Simulation summary

NiMn2Cr (space group P4/mmm), +1.5% axial strain in the [100] direction / DFT (r2SCAN) (remark: doubtful) / lattice constant c: 5.804 Å / mass per unit volume: 6.968 g/cc / mean nearest-neighbour distance: 2.561 Å / d_min(Ni–first shell): 2.547 Å / longest Ni bond length in the first coordination shell: 3.045 Å / strain averaged over the two transverse directions: -0.516 %
Mo2Ta (space group Cmmm) / DFT (PBEsol) / enthalpy of formation: -0.2 eV/atom
NiAu3 (space group P4/mmm) / DFT (PBEsol) / density of electronic states g(E) within roughly 0.2 eV on either side of the Fermi level: 0.627 states/eV per atom / ħω_p (directional average): 5.854 eV / in-plane Drude plasma frequency: 5.796 eV / free-carrier plasma energy in the c direction: 5.968 eV / bulk resistivity × MFP, directional mean: 10.05 10⁻¹⁶ Ω m² / in-plane ρ0 × λ (⊥ c): 10.05 10⁻¹⁶ Ω m²
Ti2Au4Ni2B (space group I4/mmm) / DFT (PBEsol) / volume per atom: 14 Å³/atom
SrLaCu (space group Cmcm) / hybrid DFT (HSE06) / volume per atom: 36 Å³/atom
Sn2Pb2In4K3Rb (space group I4mm) / hybrid DFT (HSE06) / enthalpy of formation: -0.2 eV/atom
AuLuSSe (space group R-3m) / WC / hole effective mass (harmonic mean over directions): 0.899 mₑ
CoN (space group F-43m), pressure: 12 GPa / DFT (r2SCAN) / density of electronic states g(E) within roughly 0.2 eV on either side of the Fermi level: 0.686 states/eV per atom / Fermi-surface average of vF: 5.134 10⁵ m/s
GaZrSc (space group P4/nmm) / DFT (LDA) / volume per atom: 19 Å³/atom
Ag2RuZr (space group P4/mmm) / DFT (r2SCAN) / bulk resistivity × MFP, c direction: 36.41 10⁻¹⁶ Ω m²
InAgGeSe4 (space group I-4), +0.5% axial strain in the [001] direction / r²SCAN-L / volume per atom: 27 Å³/atom
HfBe5 (space group P6/mmm) / DFT (r2SCAN) / bulk modulus K: 135 GPa
CTiV (space group P3m1), superlattice with 3/3 periodicity / TM (remark: doubtful: the cell isn't fully relaxed) / calculated E_gap: 0.0 eV
ZnMgTe2 (space group Pmn21) / r²SCAN+SOC / volume per atom: 31 Å³/atom
Ti4N3 (space group Cmmm), -2.25% axial strain in the [010] direction / MACE-MPA-0 (machine-learned potential) / lowest zone-centre optic mode frequency (negative when imaginary): 187.2 cm⁻¹
BaMgAsBr (space group P4/nmm), +2% biaxial strain in the (110) plane / DFT (LDA) / calculated E_gap: 1.2 eV